| crystal | symmetry | functional | formation energy per atom [eV/atom] |
|---|---|---|---|
| trigonal Na₂YScS₄ | P3̄m1 | r2SCAN | -2.1 |